Computed values

r2SCAN predicts that Hf$_{3}$Ta$_{4}$TiSi$_{4}$ (#38) has a DOS within ~0.4 eV of E$_{F}$ of 0.501 states/eV per atom.
LDA gives Ti$_{4}$CoCu$_{8}$Al$_{3}$ (#123) (at p = 16 GPa) a DOS within ~0.4 eV of E$_{F}$ of 0.839 states/eV per atom, a spin polarization P close to the Fermi level of -8.31 % and a largest local magnetic moment (spin contribution) of 0.654 μB.
AM05 gives Mo10Si6C (P-31m) a DOS within ~0.4 eV of E$_{F}$ of 0.793 states/eV per atom.
PBEsol predicts that Pd$_{8}$Ni$_{3}$Pt (#1) (+1.6% [100] uniaxial strain, lateral dimensions fixed) has a DOS within ~0.4 eV of E$_{F}$ of 1.603 states/eV per atom, a spin polarization P close to the Fermi level of -42.42 %, a largest local magnetic moment (spin contribution) of 0.944 μB, an energy relative to the unstrained structure of 2.842 meV per atom and an applied uniaxial stress (σ > 0 for tension) of 4.072 GPa.
LDA (VWN) gives RhCo$_{3}$Ni$_{2}$Al$_{6}$ (#139) a DOS within ~0.4 eV of E$_{F}$ of 0.548 states/eV per atom and a largest local magnetic moment (spin contribution) of 0.000 μB.
r2SCAN predicts that GdScCu$_{4}$ (#51) has a DOS within ~0.4 eV of E$_{F}$ of 0.626 states/eV per atom, a spin polarization P close to the Fermi level of 3.28 % and a largest local magnetic moment (spin contribution) of 6.885 μB.
r2SCAN predicts that TaW$_{4}$MoN$_{6}$ (#187) has a DOS within ~0.4 eV of E$_{F}$ of 0.472 states/eV per atom.
MS0 predicts that YRh$_{4}$Si$_{6}$ (#121) has a DOS within ~0.4 eV of E$_{F}$ of 0.300 states/eV per atom.